Simulation summary

Calculations on Ta₄NiAs (space group I422) with r2SCAN meta-GGA yield an intensity reflection coefficient at 450 nm of 51 %, an intensity reflection coefficient at 550 nm of 49 %, an intensity reflection coefficient at 633 nm of 51 % and an intensity reflection coefficient at 650 nm of 52 %.
Calculations on Cu₃Ag (space group P4/nmm) with r2SCAN meta-GGA yield an intensity reflection coefficient at 450 nm of 59 %, an intensity reflection coefficient at 550 nm of 67 %, an intensity reflection coefficient at 633 nm of 77 % and an intensity reflection coefficient at 650 nm of 80 %.
Calculations on La₃Ni₃Si (space group C2/m) with r2SCAN meta-GGA yield an intensity reflection coefficient at 450 nm of 52 %, an intensity reflection coefficient at 550 nm of 53 %, an intensity reflection coefficient at 633 nm of 57 % and an intensity reflection coefficient at 650 nm of 57 %.
With r2SCAN meta-GGA, we obtain for CaRhZn (space group Pnma) an intensity reflection coefficient at 450 nm of 54 %, an intensity reflection coefficient at 550 nm of 55 %, an intensity reflection coefficient at 633 nm of 55 % and an intensity reflection coefficient at 650 nm of 56 %.
With r2SCAN meta-GGA, we obtain for Sc₄RhPd₂Zn (space group R3̄m) an intensity reflection coefficient at 450 nm of 29 %, an intensity reflection coefficient at 550 nm of 41 %, an intensity reflection coefficient at 633 nm of 50 % and an intensity reflection coefficient at 650 nm of 53 %.
With r2SCAN meta-GGA, we obtain for RhAuSn₄ (space group P4/mmm) an intensity reflection coefficient at 450 nm of 54 %, an intensity reflection coefficient at 550 nm of 64 %, an intensity reflection coefficient at 633 nm of 63 % and an intensity reflection coefficient at 650 nm of 63 %.
Calculations on Hf₂Ti₄TaNb₂ (space group P1̄) with r2SCAN meta-GGA yield an intensity reflection coefficient at 450 nm of 58 %, an intensity reflection coefficient at 550 nm of 59 %, an intensity reflection coefficient at 633 nm of 60 % and an intensity reflection coefficient at 650 nm of 60 %.
Calculations on Ti₂RhPdAl₂ (space group P6̄m2) with r2SCAN meta-GGA yield an intensity reflection coefficient at 450 nm of 57 %, an intensity reflection coefficient at 550 nm of 57 %, an intensity reflection coefficient at 633 nm of 59 % and an intensity reflection coefficient at 650 nm of 59 %.
Calculations on YAu6Zn6 (space group P6/mmm) with r2SCAN meta-GGA yield an intensity reflection coefficient at 450 nm of 63 %, an intensity reflection coefficient at 550 nm of 71 %, an intensity reflection coefficient at 633 nm of 74 % and an intensity reflection coefficient at 650 nm of 75 %.
Calculations on Ba₂Y₂Bi₂S (space group I4/mmm) with r²SCAN+rVV10 yield an intensity reflection coefficient at 450 nm of 36 %, an intensity reflection coefficient at 550 nm of 35 %, an intensity reflection coefficient at 633 nm of 36 % and an intensity reflection coefficient at 650 nm of 35 %.
With r2SCAN meta-GGA, we obtain for TiCuAs₂ (space group P4/nmm) an intensity reflection coefficient at 450 nm of 51 %, an intensity reflection coefficient at 550 nm of 54 %, an intensity reflection coefficient at 633 nm of 58 % and an intensity reflection coefficient at 650 nm of 59 %.
Calculations on Sc₂MoRu₅B₂ (space group P4/mbm) with r2SCAN meta-GGA yield an intensity reflection coefficient at 450 nm of 57 %, an intensity reflection coefficient at 550 nm of 58 %, an intensity reflection coefficient at 633 nm of 56 % and an intensity reflection coefficient at 650 nm of 56 %.
Calculations on NbCuSi₂ (space group P4/nmm) with r2SCAN meta-GGA yield an intensity reflection coefficient at 450 nm of 51 %, an intensity reflection coefficient at 550 nm of 54 %, an intensity reflection coefficient at 633 nm of 54 % and an intensity reflection coefficient at 650 nm of 53 %.
With r2SCAN meta-GGA, we obtain for NiRuIn2 (space group P4/mmm) an intensity reflection coefficient at 450 nm of 42 %, an intensity reflection coefficient at 550 nm of 47 %, an intensity reflection coefficient at 633 nm of 51 % and an intensity reflection coefficient at 650 nm of 53 %.
With r2SCAN meta-GGA, we obtain for Y₂PtCu (space group P2₁/m) an intensity reflection coefficient at 450 nm of 41 %, an intensity reflection coefficient at 550 nm of 48 %, an intensity reflection coefficient at 633 nm of 56 % and an intensity reflection coefficient at 650 nm of 58 %.
Calculations on SrRh₂Cu (space group R3m) with r2SCAN meta-GGA yield an intensity reflection coefficient at 450 nm of 55 %, an intensity reflection coefficient at 550 nm of 53 %, an intensity reflection coefficient at 633 nm of 50 % and an intensity reflection coefficient at 650 nm of 49 %.
With r2SCAN meta-GGA, we obtain for SrAs₂P (space group C2/m) an intensity reflection coefficient at 450 nm of 39 %, an intensity reflection coefficient at 550 nm of 38 %, an intensity reflection coefficient at 633 nm of 36 % and an intensity reflection coefficient at 650 nm of 36 %.
With r2SCAN meta-GGA, we obtain for La6RhIr2Pt (space group R3) an intensity reflection coefficient at 450 nm of 46 %, an intensity reflection coefficient at 550 nm of 45 %, an intensity reflection coefficient at 633 nm of 41 % and an intensity reflection coefficient at 650 nm of 43 %.
Calculations on MgSnBi2 (space group I-42d) with r²SCAN+rVV10 yield an intensity reflection coefficient at 450 nm of 42 %, an intensity reflection coefficient at 550 nm of 38 %, an intensity reflection coefficient at 633 nm of 35 % and an intensity reflection coefficient at 650 nm of 35 %.
Calculations on RhCu (space group R3̄m) with r2SCAN meta-GGA yield an intensity reflection coefficient at 450 nm of 64 %, an intensity reflection coefficient at 550 nm of 65 %, an intensity reflection coefficient at 633 nm of 74 % and an intensity reflection coefficient at 650 nm of 75 %.
Calculations on SnBi₃ (space group Pmm2) with r²SCAN+rVV10 yield an intensity reflection coefficient at 450 nm of 83 %, an intensity reflection coefficient at 550 nm of 83 %, an intensity reflection coefficient at 633 nm of 83 % and an intensity reflection coefficient at 650 nm of 82 %.
Calculations on BaAg2Al4 (space group Cmmm) with r2SCAN meta-GGA yield an intensity reflection coefficient at 450 nm of 68 %, an intensity reflection coefficient at 550 nm of 69 %, an intensity reflection coefficient at 633 nm of 70 % and an intensity reflection coefficient at 650 nm of 70 %.
With r2SCAN meta-GGA, we obtain for YPdSi₂ (space group Pnma) an intensity reflection coefficient at 450 nm of 46 %, an intensity reflection coefficient at 550 nm of 51 %, an intensity reflection coefficient at 633 nm of 53 % and an intensity reflection coefficient at 650 nm of 53 %.
With r2SCAN meta-GGA, we obtain for CaIr₂Al₂ (space group P4/mbm) an intensity reflection coefficient at 450 nm of 45 %, an intensity reflection coefficient at 550 nm of 54 %, an intensity reflection coefficient at 633 nm of 52 % and an intensity reflection coefficient at 650 nm of 52 %.
Calculations on SrMgCu₂Zn (space group Imm2) with r2SCAN meta-GGA yield an intensity reflection coefficient at 450 nm of 58 %, an intensity reflection coefficient at 550 nm of 75 %, an intensity reflection coefficient at 633 nm of 76 % and an intensity reflection coefficient at 650 nm of 76 %.
Calculations on LaPtAl2Ge (space group I4mm) with r2SCAN meta-GGA yield an intensity reflection coefficient at 450 nm of 51 %, an intensity reflection coefficient at 550 nm of 53 %, an intensity reflection coefficient at 633 nm of 53 % and an intensity reflection coefficient at 650 nm of 53 %.
Calculations on Y7Rh2S2 (space group Imm2) with r2SCAN meta-GGA yield an intensity reflection coefficient at 450 nm of 35 %, an intensity reflection coefficient at 550 nm of 39 %, an intensity reflection coefficient at 633 nm of 47 % and an intensity reflection coefficient at 650 nm of 48 %.
With r2SCAN meta-GGA, we obtain for LaIr₂Zn₄ (space group P4₂/mnm) an intensity reflection coefficient at 450 nm of 55 %, an intensity reflection coefficient at 550 nm of 60 %, an intensity reflection coefficient at 633 nm of 56 % and an intensity reflection coefficient at 650 nm of 56 %.
Calculations on La4PtS7 (space group C2/m) with r2SCAN meta-GGA yield an intensity reflection coefficient at 450 nm of 27 %, an intensity reflection coefficient at 550 nm of 22 %, an intensity reflection coefficient at 633 nm of 20 % and an intensity reflection coefficient at 650 nm of 20 %.
With r2SCAN meta-GGA, we obtain for La₃GeC (space group Pmc2₁) an intensity reflection coefficient at 450 nm of 45 %, an intensity reflection coefficient at 550 nm of 44 %, an intensity reflection coefficient at 633 nm of 45 % and an intensity reflection coefficient at 650 nm of 46 %.
With r2SCAN meta-GGA, we obtain for La2Pt3InAl4 (space group P-4m2) an intensity reflection coefficient at 450 nm of 50 %, an intensity reflection coefficient at 550 nm of 49 %, an intensity reflection coefficient at 633 nm of 53 % and an intensity reflection coefficient at 650 nm of 55 %.
With r2SCAN meta-GGA, we obtain for Cu₁₅AuAl₄ (space group P4/mmm) an intensity reflection coefficient at 450 nm of 48 %, an intensity reflection coefficient at 550 nm of 60 %, an intensity reflection coefficient at 633 nm of 85 % and an intensity reflection coefficient at 650 nm of 87 %.